According to PET-OMat-S+D3(BJ) (machine-learned potential), Cs2SeCl4Br2 [I4/mmm] has a lowest q = 0 optical phonon frequency ν_opt (minus sign if imaginary) of 39.83 cm⁻¹.
At the DFT (LDA) level, PbGeSi6 [Cm] shows a lowest q = 0 optical phonon frequency ν_opt (minus sign if imaginary) of 55.07 cm⁻¹.
According to SevenNet-0 (machine-learned potential), Ru6Ti2B [Fm-3m] has a lowest q = 0 optical phonon frequency ν_opt (minus sign if imaginary) of 64.22 cm⁻¹.
According to DFT-PBEsol, Na4K3RbS4 [I4mm] (+1.8% [100]/[001] shear strain) has a lowest q = 0 optical phonon frequency ν_opt (minus sign if imaginary) of 68.95 cm⁻¹, an average ε_∞ of 3.618 and a static refractive index n(0) averaged over directions of 1.902.
According to CAM-B3LYP, Zn2MgS3 [P3m1] has a lowest q = 0 optical phonon frequency ν_opt (minus sign if imaginary) of 43.32 cm⁻¹.
According to DFT-PBEsol, AlSc5N6 [Pmmm] has a lowest q = 0 optical phonon frequency ν_opt (minus sign if imaginary) of 78.79 cm⁻¹.
At the DFT (LDA) level, RbNa2As [Fm-3m] shows a lowest q = 0 optical phonon frequency ν_opt (minus sign if imaginary) of 83.37 cm⁻¹.
According to DFT-r2SCAN, GeSi4 [I-4m2] has a lowest q = 0 optical phonon frequency ν_opt (minus sign if imaginary) of 89.27 cm⁻¹.
According to PET-MAD-S 1.6+D3(BJ) (machine-learned potential), GaIn3Te2Se2 [R3m] has a lowest q = 0 optical phonon frequency ν_opt (minus sign if imaginary) of 19.03 cm⁻¹.
According to DFT-PBEsol, In2Cu2ZrY [P-6m2] has a lowest q = 0 optical phonon frequency ν_opt (minus sign if imaginary) of 95.46 cm⁻¹.
According to vdW-DF3-opt1, 1T-HfSe2 [P-3m1] (+1.6% uniaxial strain along [1-100]) has a lowest q = 0 optical phonon frequency ν_opt (minus sign if imaginary) of 93.42 cm⁻¹.
According to DFT-r2SCAN, ZnCaBaCs2Se4 [Cm] has a lowest q = 0 optical phonon frequency ν_opt (minus sign if imaginary) of 10.04 cm⁻¹, an average ε_∞ of 4.113 and a static refractive index n(0) averaged over directions of 2.028.
At the DFT-PBEsol level, Li3RbCsI5 [Cm] shows a lowest q = 0 optical phonon frequency ν_opt (minus sign if imaginary) of 29.53 cm⁻¹.
At the PET-MAD-S 1.6 (machine-learned potential) level, Ag3PS4 [P-43m] (+1% biaxial strain in the (111) plane) shows a lowest q = 0 optical phonon frequency ν_opt (minus sign if imaginary) of 22.88 cm⁻¹.
According to PET-MAD-S 1.6 (machine-learned potential), CuAg2In [I4/mmm] has a lowest q = 0 optical phonon frequency ν_opt (minus sign if imaginary) of 81.05 cm⁻¹.
At the r2SCAN+D3(BJ) level, Nb3Te2 [I4/mmm] (+1% biaxial strain in the (001) plane) shows a lowest q = 0 optical phonon frequency ν_opt (minus sign if imaginary) of 47.17 cm⁻¹.
According to DFT-PBEsol, SrSc2O4 (strontium scandate) [Fd-3m] has a lowest q = 0 optical phonon frequency ν_opt (minus sign if imaginary) of 150.2 cm⁻¹, an average lattice thermal conductivity at 300 K of 7.455 W/m-K and a κ_l,avg (300 K, no isotope scattering) of 7.466 W/m-K.
At the DFT-HSE06 level, Cu2ZnSiS2Se2 [Fmm2] (at 6 GPa) shows a lowest q = 0 optical phonon frequency ν_opt (minus sign if imaginary) of 64.93 cm⁻¹.
At the PET-MAD-S 1.6 (machine-learned potential) level, D022 Pd3Nb shows a lowest q = 0 optical phonon frequency ν_opt (minus sign if imaginary) of 144.9 cm⁻¹.
At the DFT-PBEsol level, MgLi2GeSe3S [P1] shows a lowest q = 0 optical phonon frequency ν_opt (minus sign if imaginary) of 66.47 cm⁻¹, an average ε_∞ of 5.258 and a static refractive index n(0) averaged over directions of 2.293.
According to DFT (LDA), InScN2 [P3m1] has a lowest q = 0 optical phonon frequency ν_opt (minus sign if imaginary) of 124.4 cm⁻¹.
According to DFT-HSE06, Mo2LuSi2 [I4/mmm] has a lowest q = 0 optical phonon frequency ν_opt (minus sign if imaginary) of -170.5 cm⁻¹.
According to DFT-r2SCAN, GaB2As3 [P3m1] has a lowest q = 0 optical phonon frequency ν_opt (minus sign if imaginary) of 78.61 cm⁻¹, an average lattice thermal conductivity at 300 K of 65.80 W/m-K, an in-plane (⊥ c) lattice thermal conductivity at 300 K of 79.77 W/m-K and a κ_l,avg (300 K, no isotope scattering) of 67.97 W/m-K.
At the SevenNet-0 (machine-learned potential) level, ZrY2O5 [Cmcm] shows a lowest q = 0 optical phonon frequency ν_opt (minus sign if imaginary) of -64.97 cm⁻¹.
According to DFT-r2SCAN, InCuNiHf [F-43m] (-3% (001) biaxial strain, out-of-plane dimension fixed) has a lowest q = 0 optical phonon frequency ν_opt (minus sign if imaginary) of 151.0 cm⁻¹.
At the DFT-r2SCAN level, InZnAgZr [P4mm] shows a lowest q = 0 optical phonon frequency ν_opt (minus sign if imaginary) of 81.97 cm⁻¹.
At the DFT-r2SCAN level, Li6OTe2 [P-3m1] shows a lowest q = 0 optical phonon frequency ν_opt (minus sign if imaginary) of 91.33 cm⁻¹, an average ε_∞ of 5.240, a static refractive index n(0) averaged over directions of 2.289 and a Δn (n_e − n_o) of 0.081.
According to SevenNet-l3i5 (machine-learned potential), GaCa3N [Pm-3m] has a lowest q = 0 optical phonon frequency ν_opt (minus sign if imaginary) of 103.7 cm⁻¹.
At the DFT-HSE06 level, Hf2SiO [P63/mmc] (+1.5% (0001) biaxial strain) shows a lowest q = 0 optical phonon frequency ν_opt (minus sign if imaginary) of 58.87 cm⁻¹.
At the DFT-r2SCAN level, Ge5Si3 [R3m] (+2.4% [11-20] uniaxial strain) shows a lowest q = 0 optical phonon frequency ν_opt (minus sign if imaginary) of 61.80 cm⁻¹.
According to DFT-r2SCAN, Al3InSbAs3 [P3m1] (-1.5% (10-10) biaxial strain) has a lowest q = 0 optical phonon frequency ν_opt (minus sign if imaginary) of 37.83 cm⁻¹.
At the r2SCAN+D3(BJ) level, Zn2BiSbO6 [R-3] shows a lowest q = 0 optical phonon frequency ν_opt (minus sign if imaginary) of -30.75 cm⁻¹, an average ε_∞ of 4.660, a static refractive index n(0) averaged over directions of 2.159 and a Δn (n_e − n_o) of 0.080.